Calculated properties

At the DFT (r2SCAN) level, the (100) surface of SrO3 in Aea2 shows an ionization potential of 4.31 eV. At the DFT (r2SCAN) level, a BF₈KMg₂(001) slab in No. 12 shows an ionization potential of 7.78 eV. According to DFT (r2SCAN), the (100) surface of SnGe25Si14 in P-4 has an ionization potential of 4.70 eV. At the r2SCAN+rVV10 level, a CaHf₂S₆Sn(001) slab in No. 12 shows an ionization potential of 5.48 eV.